Computed values

Formula & Symmetry & Functional & Remark & Result \\
\hline
ordered GaTe₀.₅Se₀.₅ & P3m1 & rev-vdW-DF2 & doubtful: the gap is so narrow that the bands may be inverted & electron effective mass m* 0.06 m0 \\
TiPdGe & P-62m & DFT-PBEsol & - & ΔE_f -0.75 eV atom⁻¹ \\
Zr2Co2PSb & R3m & DFT-PBE & without LO-TO splitting & highest phonon wavenumber at q = 0 (without LO–TO splitting) 286 1/cm \\
Ti₂Ru₃RhAl₂ & P4/mmm & PET-OMAD-S (machine-learned potential) & - & VRH shear modulus G 101.7 GPa; aggregate Young's modulus Y (VRH) 260.9 GPa; elastic tensor component C11 342.8 GPa; elastic tensor component C12 142.2 GPa; elastic tensor component C13 122.8 GPa; elastic tensor component C33 344.0 GPa \\